Computed values

[LAK ΔSCF on r2SCAN geometries] metal-insulator-metal stack (amorphous SiO2, TiN(001) electrodes, O excess of 1.7 atoms/nm²), O atom (bonded to 2 Si at 1.60 to 1.63 Å with an angle of 135°; 3.6 Å into the amorphous SiO2 from the electrode's outer plane) in a stack (remark: atoms' shifts narrowly missed their lab check; one small model of the interface; the oxide's binding energies are probably too high): core-level O 1s binding energy (from the Fermi level, calibrated to one measured line) = 533.10 eV
[r2SCAN+rVV10] single Ru adatom on Mo(110) with Pd in a quarter of its top layer (remark: the added element's arrangement is assumed): distance to the nearest Mo atom (at its lowest site) = 2.36 Å, height above the clean surface's outermost atom (at its lowest site) = 1.63 Å, Bader charge (at its lowest site) = -0.51 e, magnitude of its Hirshfeld spin moment (at its lowest site) = 0.00 μB
[HSE06 + Boltzmann transport with a constant mean free path] LaIr4B4 in P42/n, r2SCAN structure (remark: the same calculation in r2SCAN missed its lab check; so anisotropic that a polycrystal's value can lie far from the mean): ordinary weak-field Hall coefficient at 295 K (negative if electron-like) (field along a) = 8.02 ×10⁻¹⁰ m³/C, ordinary weak-field Hall coefficient at 295 K (negative if electron-like) (field along c) = -39.3 ×10⁻¹⁰ m³/C, ordinary weak-field Hall coefficient at 295 K (negative if electron-like) (averaged over directions) = -7.75 ×10⁻¹⁰ m³/C
[PBE0-D3(BJ)//ωB97X-D3(BJ)] unimolecular decomposition of RhOCl(g) to RhCl(g) and O(g) (remark: not checked against measurements): bond dissociation energy at 0 K = 3.72 eV
[detailed balance with unit sticking on optB88-vdW//rev-vdW-DF2] N(CH3)3* on Ru(0001) (remark: the same calculation in rev-vdW-DF2 missed its lab check on binding energies): log10 of the desorption rate constant in s⁻¹ (200 °C) = 3.3, log10 of the desorption rate constant in s⁻¹ (300 °C) = 5.7, log10 of the desorption rate constant in s⁻¹ (400 °C) = 7.3
[RPBE on rescaled r2SCAN geometries] intermetallic NiAl in #221, unsupported (111) film with a thickness of 3.06 nm, made, 37 atomic layers, both faces Al-terminated: density of states at the Fermi level = 0.480 states/(eV atom)
[scalar-relativistic PBE0] pair of neutral H and Ar atoms in vacuum, lowest electronic state found, classical scattering by the repulsive part of the potential, by centre-of-mass energy (remark: not checked against measurements): momentum-transfer cross section (at 100 eV) = 0.795 Å², momentum-transfer cross section (at 300 eV) = 0.326 Å², momentum-transfer cross section (at 1000 eV) = 0.0904 Å², momentum-transfer cross section (at 3000 eV) = 0.0234 Å²
[RPBE on rescaled rev-vdW-DF2 geometries] nitrogen ingress at the (111) face of iridium, 1.7 N atoms/nm², from its most stable site on the surface to that up to 2.15 Å deep: overall barrier (without zero-point energy) = 2.07 eV
[HSE06] wurtzite GaN in #186, copper-for-gallium substitution (Cu_Ga), net spin 2 μB at charge 0 and 1 μB at charge -1 (remark: such values missed their lab check): relaxation energy (charge 0, from the geometry of charge -1) = 0.42 eV, Huang Rhys factor (charge 0, from the geometry of charge -1) = 8.4, effective phonon energy (charge 0, along the 0/-1 configuration coordinate) = 40 meV, relaxation energy (charge -1, from the geometry of charge 0) = 0.45 eV, Huang Rhys factor (charge -1, from the geometry of charge 0) = 8.8, effective phonon energy (charge -1, along the 0/-1 configuration coordinate) = 42 meV
[transition-state theory on optB88-vdW//r2SCAN+rVV10] amorphous Ta2O5 with 4.7×10¹⁴ OH/cm², reaction [C6H5N]H* + Ru(EtCp)2 → [C6H5N]Ru(EtCp)* + EtCpH (Ru(EtCp)2 = bis(ethylcyclopentadienyl)ruthenium) at a full inhibitor layer of aniline (bound by aniline + OH* → C6H6N* + H2O; 3.9 per nm²), 1.27 nm² cell, gas at 10 Pa (remark: not checked against measurements; a higher saddle may lie on the way; a spectator ligand has slipped on or left its metal; an unconfirmed saddle; one patch of a glass that a learned potential made; the separated products may be too high; the slab has a lower form; with estimated vibrations): log10 of the net rate per site in s⁻¹, ignoring competing reactions (150 °C) = -35.6, log10 of the net rate per site in s⁻¹, ignoring competing reactions (250 °C) = -29.3, log10 of the net rate per site in s⁻¹, ignoring competing reactions (350 °C) = -24.9
[PBEsol + defect scattering theory] Ta in #229, selenium on a lattice site (Se_Ta): residual resistivity in the dilute limit = 6.20 μΩ cm per at.%
[r2SCAN on r2SCAN+rVV10 geometries] SiBCN (amorphous, 8 at% H, model formula Si28B24N54C8H10), one N2 molecule, at one cell's bottleneck, in a ring of 8 Si, 3 B and 11 N atoms, centred 1.91 Å from the nearest atom of the undisturbed glass, closest contact N to H 2.21 Å (remark: not checked against measurements; the glass is a bond-switching model; for the intact gas, which may also react with the glass; counted from a lower form of the glass): barrier to diffusion (highest point of the easiest path through the glass, relative to the lowest site) = 1.49 eV
[LDA] wurtzite-type AlN with lutetium substituted on 16.7% of the cation sites, (0001) film at -1% biaxial strain, one quasi-random Al40Lu8N48 cell (remark: not checked against measurements): lattice constant a = 3.157 Å, lattice constant c = 5.049 Å
[HSE06 on r2SCAN geometries] InGaZnO4 (amorphous, low density, 5.24 g/cm³), O atom (of a hydroxyl; neighbours Zn at 2.01 Å (which has 4 O), Zn at 2.06 Å (5 O), In at 2.45 Å (6 O); H at 0.975 Å; 0.98 Å from the defect) at interstitial H (charge -1; as a hydroxyl; nearest metals Ga at 2.4 Å, Zn at 2.5 Å, Zn at 2.5 Å, In at 2.6 Å and In at 3.1 Å) (remark: such values missed their lab check; a learned potential made the glass; metals trap two of the electrons, and in HSE06 such forms are almost never as stable as charge +1; includes a lasting rearrangement of the glass): quadrupole coupling C_Q of ¹⁷O = -6.06 MHz, field-gradient asymmetry η = 0.01
[DD-PBE0 on HSE06 geometries] Si-I, sulfur-vacancy complex (Vac_Si–S_Si), charge -1, spin 1/2, about Cs symmetry, nucleus: S with 3 Si at 2.31 Å, part of the defect, 3.76 Å from the atom with the most spin (remark: sensitive to the k-mesh; rough, as it's sensitive to the k-mesh; the isotropic part lacks core polarization): isotropic ³³S hyperfine coupling a = -2.66 MHz, axial ³³S hyperfine coupling b (A∥ = a + 2b) = 0.32 MHz
[r2SCAN-D4//ωB97X-D3(BJ)] the gas-phase dissociation RuH(PF3)3 → Ru(PF3)3 + H (remark: not checked against measurements; a ground state's spin is unsure): bond dissociation energy at 0 K = 2.81 eV
[r2SCAN-D4/SMD//B3LYP-D4 with 12 explicit outer waters] the aqueous equilibrium [Ta(SO4)(OH)3(H2O)2] + HSO4⁻ + H⁺ ⇌ [Ta(SO4)2(OH)(H2O)3] + H2O, ligand, in any protonation state: sulfate (remark: not checked against measurements, and ωB97M-V/SMD's mean absolute error on binding constants is 1.8 log units): log10 of the equilibrium constant at 25 °C = -5.6
[DD-PBE0 on HSE06 geometries] monoclinic Ga2O3, complex formed by an interstitial hydrogen atom and a magnesium-for-gallium substitution (H_i–Mg_Ga), charge +1, spin 1/2, on the Ga site with 6 O at a mean 2.00 Å, about C1 symmetry, nucleus: O with 2 Ga at 1.82 Å and 1 Mg at 1.97 Å, 2.83 Å from the atom with the most spin: isotropic ¹⁷O hyperfine coupling a = -6.21 MHz, axial ¹⁷O hyperfine coupling b (A∥ = a + 2b) = -5.27 MHz, quadrupole coupling eQVzz/h of ¹⁷O = 5.62 MHz, net spin on the atom (in its Voronoi cell) = 0.028 electrons
[rev-vdW-DF2//r2SCAN+rVV10] hydroxylated monoclinic-phase HfO2 (-111), OH site density 2.3 per nm² terminal plus 2.3 per nm² bridging, reaction O-H* + HfCp2Me2 → O-Hf(C5H5)2Me* + CH4 (first ligand exchange), 1.31 nm² cell (remark: r2SCAN+rVV10 missed its lab check on barriers): activation barrier (from the adsorbed state) = 0.36 eV, transition-state energy (relative to the separated reactants) = -0.55 eV, reverse barrier (from the adsorbed products) = 2.05 eV, overall barrier (largest rise from any state to a later one, desorption included) = 0.36 eV
[RPBE-D3//r2SCAN+rVV10] MeNH2 adsorbed on α-cristobalite SiO2(101) with 2.4 OSiMe3 and 2.4 OH per nm², coverage 0.61 per nm², intact (remark: not checked against measurements; distant slab atoms move, so it may depend on the cell's size; one of several forms of this termination): adsorption energy (negative if bound) = -0.78 eV
[DLPNO-CCSD(T)/CBS//B3LYP-D4 plus ωB97M-V/SMD solvation] silicon nitride wet-etch step in which water, aided by HF, cleaves the Si-N bond of the model cluster SiF3-NHSiH3 in aqueous solution, 3 further explicit waters, etchant at 1 mol/L, associative path (remark: this method missed its lab check; no saddle was found, so a constrained structure stands in for it): Gibbs energy of the third transition state relative to the separated reactants (Si-N breaks, 25 °C) = 10.1 kJ/mol
[scalar-relativistic MP2] pair of neutral Mn and Se atoms in vacuum, lowest electronic state found, classical scattering by the repulsive part of the potential, by centre-of-mass energy (remark: not checked against measurements; less sure, as one determinant describes the pair poorly): momentum-transfer cross section (at 100 eV) = 3.73 Å², momentum-transfer cross section (at 300 eV) = 2.33 Å², momentum-transfer cross section (at 1000 eV) = 1.22 Å²
[PBEsol (partly with r2SCAN force constants) + T-matrix and Boltzmann transport] zinc-blende InAs in F-43m, H on As's site, charge +2, H relaxed off the site, like an interstitial beside a vacancy, no free-carrier scattering (remark: the same calculation in r2SCAN missed its lab check on dopants that give free carriers; the defect's scattering is probably a little low; the host's gap nearly or wholly closes in this functional): threshold defect concentration (lowering the lattice thermal conductivity at 300 K by 10%) = 1.9e+18 cm⁻³, threshold defect concentration (lowering the lattice thermal conductivity at 300 K by 50%) = 3.6e+19 cm⁻³
[PBE0-D3(BJ)] the gas-phase reaction Ta(NtBu)Me3 → Ta(NtBu)Me2 + Me: bond dissociation enthalpy at 298 K = 333.3 kJ/mol, reaction entropy at 298 K and 1 bar = 164 J/(mol K)
[r2SCAN + harmonic transition-state theory] titanium silicide TiSi2 in #70, interstitial nitrogen diffusion, with a the shortest axis and c the longest, in the fastest direction, along [010], under 1 bar of N2, as if the solution stayed dilute and no compound formed (remark: not checked against measurements): log10 of the permeability in atoms/(m s) (100 °C) = -3.4, log10 of the permeability in atoms/(m s) (400 °C) = 6.1, log10 of the permeability in atoms/(m s) (800 °C) = 10.6
[rev-vdW-DF2] SiHF2 on the Si-terminated IrSi(011) surface (axes b < a < c): shortest bond from adsorbate Si to surface Ir = 2.31 Å, shortest bond from adsorbate H to surface Ir = 1.69 Å, longest F-Si bond length within the adsorbate = 1.61 Å, Si-H bond length within the adsorbate = 1.87 Å
[HSE06 on r2SCAN+rVV10 geometries] rutile TiO2 with 2 Al for Ti and 1 O vacancy in 16 formula units, lowest arrangement found, (110) film clamped to the lattice of SnO2, space group P1 (remark: not checked against measurements; the rutile cell can't hold a distortion that may lower it; for one orientation of the dopants): calculated band gap = 3.7 eV
[r2SCAN+rVV10] tetragonal (P42/nmc) Hf0.5Zr0.5O2:Be with Be at a cation-site fraction of 3.12% and compensating V_O at an O-site fraction of 1.56%, clamped to the polar phase's (111) plane at 0% biaxial strain, in its own lowest orientation, one quasi-random Zr16Hf15BeO63 cell (remark: the tetragonal cell is distorted, and is tetragonal only on average): mean Born effective charge of Be = 2.03 e, mean Born effective charge of Hf = 5.23 e, mean Born effective charge of Zr = 5.34 e, mean Born effective charge of O = -2.63 e
[rev-vdW-DF2] diffusion of the Al self-interstitial along the coincidence interface of Al3Sc(111) with two sheets of graphene, matched at 3:16 surface cells, rotated by 30°, graphene strained by 1.8% and 1.8% (remark: the same calculation in r2SCAN missed its lab check; an idealized interface): migration barrier (along [10-1]) = 0.35 eV, migration barrier (along [-12-1]) = 0.35 eV, migration barrier in the easiest direction minus the bulk's = 0.30 eV, migration barrier in the easiest direction minus the bulk's, plus the segregation energy = -2.26 eV
[r2SCAN] amorphous In-Ga-Zn oxide (In:Ga:Zn = 5:1:6), O atom (bonded to 1 In and 3 Zn; 3.26 Å from the defect) at an O vacancy (charge +2; the missing O was bonded to 2 In and 2 Zn; nearest metals Zn at 2.0 Å, Zn at 2.4 Å, In at 2.4 Å, In at 2.7 Å and Zn at 3.0 Å) (remark: such values missed their lab check; a learned potential made the glass): quadrupole coupling C_Q of ¹⁷O = -2.76 MHz, field-gradient asymmetry η = 0.06
[transition-state theory on HSE06-D3(BJ)//r2SCAN+rVV10] amorphous TiO2 with 4.1×10¹⁴ OH/cm², reaction MoO2Br2 → MoO2Br* + Br*, 1.46 nm² cell, gas at 10 Pa (remark: r2SCAN+rVV10 missed its lab check on sticking probabilities; one patch of a glass that a learned potential made; the product can fall back, so it assumes a further step that takes 1 s; the saddle may be that of another motion; with estimated vibrations): log10 of the net rate per site in s⁻¹, ignoring competing reactions (150 °C) = 3.0, log10 of the net rate per site in s⁻¹, ignoring competing reactions (250 °C) = 0.0, log10 of the net rate per site in s⁻¹, ignoring competing reactions (350 °C) = -2.3, log10 of the net rate per site in s⁻¹, ignoring competing reactions (450 °C) = -4.0
[B3LYP-D4/C-PCM with no outer waters] [ZnF2(H2O)4] in aqueous solution, octahedral, singlet: highest harmonic wavenumber = 3836 cm-1